compound  symmetry  functional  bulk elastic modulus [GPa]
cubic Cr3Si  No. 225  DFT (PBEsol)  232
tetragonal BaZnGa2Cd  No. 119  PET-MAD-S 1.6 (machine-learned potential)  48
cubic Fe3As  No. 221  optB88-vdW  125
tetragonal MoPt2Cu  No. 139  EAM (force field)  204